First-principles data

crystal  case  functional  remark  result
OH-terminated amorphous HfO₂ (6.7 OH nm⁻²)  reaction O-H* + Y(MeCp)3 → O-Y(MeCp)2* + MeCpH (Y(MeCp)3 = tris(methylcyclopentadienyl)yttrium) at a full inhibitor layer of butanethiol (bound by BuSH + OH* → C4H9S* + H2O; 3.3 per nm²), 1.19 nm² surface unit cell  r2SCAN+rVV10  a spectator ligand has slipped on or left its metal; a surface atom is drawn up, over an unknown barrier; an unconfirmed saddle; one patch of a glass that a learned potential made  qB(reacting O, TS) from Bader charge analysis -1.25 e; qB(reacting H, TS) from Bader charge analysis 0.38 e; qB(reacting Y, TS) from Bader charge analysis 2.02 e; qB(reacting C, TS) from Bader charge analysis -0.22 e
OH-terminated amorphous SiO₂ (4.1 OH nm⁻²)  reaction O-H* + Si(NCO)4 → O-Si(NCO)3* + HNCO at a full inhibitor layer of (dimethylamino)trimethylsilane (bound by SiMe3(NMe2) + H* → SiC3H9* + C2H7N; 2.8 per nm²), less one molecule per cell,, 1.45 nm² surface unit cell  r2SCAN+rVV10  one patch of a glass that a learned potential made; the slab has a lower form  qB(reacting O, TS) from Bader charge analysis -1.57 e; qB(reacting H, TS) from Bader charge analysis 0.62 e; qB(reacting Si, TS) from Bader charge analysis 3.31 e; qB(reacting N, TS) from Bader charge analysis -1.64 e